Simulation summary

Q: What does HSE06 give for RbK3Mo2O8 in P-3m1?
A: The theoretical direct band gap is 6.02 eV and the theoretical band gap with SOC is 6.01 eV.

Q: What does r2SCAN+rVV10 give for Er<sub>4</sub>Po<sub>3</sub>S<sub>4</sub> in C2/m, no. 12 (remark: 4f levels left out)?
A: The theoretical direct band gap is 1.18 eV, the theoretical band gap with SOC is 0.94 eV and the theoretical lowest direct bandgap including spin-orbit interaction is 0.94 eV.

Task: estimate the HSE06 result for AlCs<sub>3</sub>F<sub>6</sub> in R-3, no. 148.
Answer: theoretical direct band gap 8.62 eV and theoretical band gap with SOC 8.56 eV

Task: estimate the HSE06 result for Ni<sub>3</sub>TiP<sub>4</sub>O<sub>16</sub> in Pm, no. 6.
Answer: theoretical direct band gap 0.92 eV

Task: estimate the GW (G₀W₀@r2SCAN) result for double perovskite NbAlCa<sub>2</sub>O<sub>6</sub>.
Answer: theoretical direct band gap 5.79 eV, quasiparticle residue at the top of the valence band 0.76, QP weight at the CBM 0.80, theoretical band gap with SOC 5.72 eV and theoretical lowest direct bandgap including spin-orbit interaction 5.77 eV

Q: What does HSE06 give for Rh<sub>2</sub>SrF<sub>11</sub> in I4/mcm, no. 140?
A: The theoretical direct band gap is 0.54 eV.

Q: What does HSE06 give for Hf2ON2 in C2?
A: The theoretical direct band gap is 3.55 eV, the theoretical band gap with SOC is 3.51 eV and the theoretical lowest direct bandgap including spin-orbit interaction is 3.51 eV.

Q: What does HSE06 give for Tl2Cr2SnS6 in P-31m?
A: The theoretical direct band gap is 1.60 eV and the theoretical band gap with SOC is 1.23 eV.

Task: estimate the HSE06 result for NaRbTeO<sub>4</sub> in P6<sub>3</sub>, no. 173.
Answer: theoretical direct band gap 4.72 eV, theoretical band gap with SOC 4.64 eV and theoretical lowest direct bandgap including spin-orbit interaction 4.71 eV

Q: What does HSE06 give for Na2AgPaSe4 in P2/m?
A: The theoretical direct band gap is 1.39 eV, the theoretical band gap with SOC is 1.23 eV and the theoretical lowest direct bandgap including spin-orbit interaction is 1.23 eV.

Task: estimate the GW (G₀W₀@r2SCAN) result for Mo<sub>2</sub>InLiO<sub>8</sub> in C2/c, no. 15.
Answer: theoretical direct band gap 4.75 eV, quasiparticle residue at the top of the valence band 0.74, QP weight at the CBM 0.78, theoretical band gap with SOC 4.68 eV and theoretical lowest direct bandgap including spin-orbit interaction 4.74 eV

Task: estimate the HSE06 result for Mg<sub>2</sub>BN<sub>2</sub>Cl in Pbca, no. 61.
Answer: theoretical direct band gap 5.09 eV and theoretical band gap with SOC 5.06 eV

Q: What does HSE06 give for MnK<sub>2</sub>PO<sub>3</sub>F<sub>4</sub> in P2<sub>1</sub>/c, no. 14?
A: The theoretical direct band gap is 3.74 eV.

Task: estimate the HSE06 result for NpCrMn<sub>2</sub>O<sub>8</sub> in Cmm2, no. 35.
Answer: theoretical direct band gap 2.00 eV

Q: What does r2SCAN+U+rVV10 give for MoK<sub>2</sub>OCl<sub>5</sub> in I4mm, no. 107?
A: The theoretical direct band gap is 2.50 eV.

Task: estimate the r2SCAN+rVV10 result for C18H18OSi in P21.
Answer: theoretical direct band gap 3.29 eV